Computed values

transition-state theory on rev-vdW-DF2//r2SCAN+rVV10 predicts that the etch step (*O)SiF3 + SF4(g) → *OSF3 + SiF4(g) (SF4 breaking the last Si-O back bond; once the site has reacted with 2 HF) on amorphous SiO2 surface with a coverage of 4.1 OH/nm² (at the Si that starts bonded to F at 1.56, F at 1.57, F at 1.57 and O at 1.60 Å, whose 1.60 Å bond breaks, 1.45 nm² cell) (remark: r2SCAN+rVV10 missed its lab check on barriers; one patch of a glass that a learned potential made; one site of one small amorphous model; the products lie above the transition state; the surface is metastable, as it has a lower form) has a log10 of the rate of crossing the barrier in s⁻¹ (from the gas at 1 Torr, per free site, 25 °C) of -3.3, a log10 of the rate of crossing the barrier in s⁻¹ (from the gas at 1 Torr, per free site, 250 °C) of -1.8, a log10 of the rate of crossing the barrier in s⁻¹ (from the gas at 1 Torr, per free site, 600 °C) of -0.8, a log10 of the rate constant of crossing the barrier in s⁻¹ (from the adsorbed state, 25 °C) of 1.6, a log10 of the rate constant of crossing the barrier in s⁻¹ (from the adsorbed state, 250 °C) of 5.7 and a log10 of the rate constant of crossing the barrier in s⁻¹ (from the adsorbed state, 600 °C) of 7.8.

transition-state theory on ωB97M-V//r2SCAN+rVV10 with a CCSD(T) cluster correction gives the reaction H2(g) + Cl* → H* + HCl(g) (exchange with a surface group; the two bonds swap partners) at a surface Si atom on Cl-covered Si(001)-2×1, strained by −3.0% in its plane (2.22 nm² cell) (remark: not checked against measurements) a log10 of the rate of crossing the barrier in s⁻¹ (from the gas at 1 Torr, per free site, 400 °C) of -13.9, a log10 of the rate of crossing the barrier in s⁻¹ (from the gas at 1 Torr, per free site, 600 °C) of -9.7, a log10 of the rate of crossing the barrier in s⁻¹ (from the gas at 1 Torr, per free site, 800 °C) of -7.1 and a log10 of the rate of crossing the barrier in s⁻¹ (from the gas at 1 Torr, per free site, 1000 °C) of -5.3.

transition-state theory on HSE06-D3(BJ)//r2SCAN+rVV10 gives the reaction N-TaCl4* + NH3 → N-TaCl3(NH2)* + HCl (co-reactant's ligand exchange; following N-H* + TaCl5 → N-TaCl4* + HCl; the grafted Ta is bonded to one N of the surface; one surface proton has also moved) on β-phase Si3N4(0001) with surface group densities of 6.0 nm⁻² (NH2) and 6.0 nm⁻² (NH) (1.50 nm² cell) (remark: r2SCAN+rVV10 missed its lab check on barriers; the products lie above the transition state; the saddle may be that of another motion) a log10 of the rate of crossing the barrier in s⁻¹ (from the gas at 1 Torr, per free site, 200 °C) of -2.1, a log10 of the rate of crossing the barrier in s⁻¹ (from the gas at 1 Torr, per free site, 300 °C) of -1.5, a log10 of the rate of crossing the barrier in s⁻¹ (from the gas at 1 Torr, per free site, 400 °C) of -1.0, a log10 of the rate constant of crossing the barrier in s⁻¹ (from the adsorbed state, 100 °C) of -3.2, a log10 of the rate constant of crossing the barrier in s⁻¹ (from the adsorbed state, 200 °C) of 0.0 and a log10 of the rate constant of crossing the barrier in s⁻¹ (from the adsorbed state, 300 °C) of 2.0.

transition-state theory on RPBE//r2SCAN+rVV10 predicts that the reaction SiH2Cl2(g) → SiHCl2* + H* (dissociative adsorption) at the two atoms of one dimer (bare Ge and bare Ge) on Cl-terminated Ge(001)-(2×1) except at the reaction site (2.56 nm² cell) (remark: r2SCAN+rVV10 missed its lab check on barriers) has a log10 of the rate of crossing the barrier in s⁻¹ (from the gas at 1 Torr, per free site, 300 °C) of -7.3, a log10 of the rate of crossing the barrier in s⁻¹ (from the gas at 1 Torr, per free site, 400 °C) of -6.1 and a log10 of the rate of crossing the barrier in s⁻¹ (from the gas at 1 Torr, per free site, 500 °C) of -5.1.

transition-state theory on HSE06-D3(BJ)//r2SCAN+rVV10 predicts that the reaction SiCl4(g) → SiCl3* + Cl* (dissociative adsorption; SiCl3 goes to the Ge atom and Cl to the Si atom) at neighbouring atoms of two dimers in one row (bare Si and bare Ge) on otherwise H-covered Si(001)-2×1 (2.36 nm² cell) (remark: r2SCAN+rVV10 missed its lab check on barriers) has a log10 of the rate of crossing the barrier in s⁻¹ (from the gas at 1 Torr, per free site, 400 °C) of 2.2, a log10 of the rate of crossing the barrier in s⁻¹ (from the gas at 1 Torr, per free site, 600 °C) of 2.2, a log10 of the rate of crossing the barrier in s⁻¹ (from the gas at 1 Torr, per free site, 800 °C) of 2.2, a log10 of the rate of crossing the barrier in s⁻¹ (from the gas at 1 Torr, per free site, 1000 °C) of 2.2, a log10 of the rate constant of crossing the barrier in s⁻¹ (from the adsorbed state, 400 °C) of 9.7 and a log10 of the rate constant of crossing the barrier in s⁻¹ (from the adsorbed state, 600 °C) of 10.2.

transition-state theory on ωB97M-V//r2SCAN+rVV10 gives the reaction PH3(g) → PH2* + H* (dissociative adsorption; PH2 goes to the Si atom and H to the C atom) at an atom of a step's edge and a top atom bonded to it (bare Si and bare C) on stepped (000-1) surface of 4H-SiC (bilayer step height), all other surface sites capped by H (2.62 nm² cell) (remark: r2SCAN+rVV10 missed its lab check on barriers) a log10 of the rate of crossing the barrier in s⁻¹ (from the gas at 1 Torr, per free site, 1100 °C) of 2.8, a log10 of the rate of crossing the barrier in s⁻¹ (from the gas at 1 Torr, per free site, 1350 °C) of 2.9, a log10 of the rate of crossing the barrier in s⁻¹ (from the gas at 1 Torr, per free site, 1600 °C) of 3.0, a log10 of the rate constant of crossing the barrier in s⁻¹ (from the adsorbed state, 1100 °C) of 10.7, a log10 of the rate constant of crossing the barrier in s⁻¹ (from the adsorbed state, 1350 °C) of 11.1 and a log10 of the rate constant of crossing the barrier in s⁻¹ (from the adsorbed state, 1600 °C) of 11.4.